Simulation summary

F occupying the oxygen site in underdense a-InGaZnO₄ (ρ = 4.75 g cm⁻³), parent site O, CN = 3: Ga (1.82 Å), In (2.07 Å), In (2.17 Å)
functional: HSE06 (relaxed in HSE06)
remark: a learned potential made the glass; not checked against measurements; one site in one model
V_O filling energy per ½F₂ (charge 0 vacant, +1 occupied, ε_F at the CBM, negative if energy is released): -3.77 eV
V_O filling energy per ½F₂ (charge +2 vacant, +1 occupied, ε_F at the CBM, negative if energy is released): -5.80 eV